Simulation summary

HoIrPtSi2 [P4/nmm, #129] by r²SCAN (remark: 4f moments left out) → magnetic moment per atom 0.00 Bohr magnetons per atom
Zr3Cu4Si4 [Immm], (121) surface by GGA-PBE → ΔE_ads of H* (GGA-PBE) -0.47 eV
KPaF6 [Cmme] by r²SCAN → calculated energy band gap 4.66 eV
ZnGa2I4 [P21, #4] by r2SCAN+rVV10 → volume 35.1 Å3/atom
BN [P63/mmc, #194] by r2SCAN+rVV10 → calculated energy band gap 3.97 eV; vs experiment: band gap 6.4 eV (hexagonal, approximate)
Ca2ZrS4 [Cmmm, #65] by r²SCAN → density 2.84 g/cc, formation energy with respect to competing phases -4 meV/atom
Cs2KBiF6 [R-3, #148] by r²SCAN → density 4.75 g/cc, formation energy with respect to competing phases -18 meV/atom, cohesive energy per atom 3.84 eV/atom
DyFeSi [P4/nmm, #129] by r²SCAN → volume 18.0 Å3/atom
CdBeO2 [Pna21, #33] by r2SCAN+rVV10 → maximum eigenvalue of the hole effective-mass tensor 6.01 m₀, energy separation to the next band at the valence band maximum 0.00 eV, minimum energy separation to the next conduction band for states near the CBM 3.17 eV, minimum energy spacing between the highest and second-highest valence bands near the band edge 0.00 eV, energy of the lowest opposite-spin conduction state above the conduction band minimum 0.00 eV, energy separation between the VBM and the opposite-spin valence band edge 0.00 eV
P on strained Ge(111) (ε = +2.5%) by LDA (remark: counted from the hydrogen-terminated face) → induced surface stress 3.39 N/m
BaSrPtTe [F-43m] by r2SCAN+rVV10 → density 7.45 g/cc, cohesive energy per atom 4.42 eV/atom
Sr2ZnO2Cl2 [I4/mmm] by r²SCAN → magnetic moment per atom 0.00 Bohr magnetons per atom
SrCuSb [P63/mmc, #194] by HSE → calculated lowest direct bandgap 0.99 eV
TiN on nitride planes Al·Al·Al·Al·Al·Al·Al on GaN at +0% strain, In in channel plane 6 by LDA (remark: planes in order from the GaN) → sheet carrier concentration 9.08 10¹²/cm², minimum nitride-plane buckling Δz_min 0.55 Å, depth of the confined electron gas 11.9 Å
BaPdSi3 (110) [I4mm, #107], different surface termination by GGA-PBE → surface energy 0.74 J m-2
ThUPt4 [P4/nmm] by r²SCAN → density 16.98 g/cc, formation energy with respect to competing phases 5 meV/atom, cohesive energy per atom 6.83 eV/atom, total DOS at the Fermi energy 0.37 per eV per atom
CrFeSb4 [P2/m, #10] by r²SCAN → magnetic moment per atom 0.00 Bohr magnetons per atom
Er3Cu4Si4 (121) [Immm, #71] by r²SCAN → non-dissociative CH4 adsorption energy with the r2SCAN functional -0.29 eV
RbTh4As5 (0001) [R-3m, #166] by GGA-PBE → surface energy 0.40 J m-2
CaC2-type BaO2, treated as non-magnetic by r2SCAN+rVV10 → density 5.74 g/cc, cohesive energy per atom 4.81 eV/atom; vs experiment: BaO2 (tetragonal, I4/mmm): density 5.43 g/cm³
TaRuAs [Pnma, #62] by GGA-PBEsol → magnetic moment per atom 0.00 Bohr magnetons per atom
TiN: the TiN(001) surface with 3 Al added and 1 N removed, structure b004d4 by PBEsol → E − E_initial 1.27 eV
BaAlSi [P63/mmc, #194] by r2SCAN+rVV10 → density 3.87 g/cc, formation energy with respect to competing phases -40 meV/atom, cohesive energy per atom 4.08 eV/atom, total DOS at the Fermi energy 0.45 per eV per atom
Hf3Rh4Hg2 [I4/mmm] by r2SCAN+rVV10 → magnetic moment per atom 0.00 Bohr magnetons per atom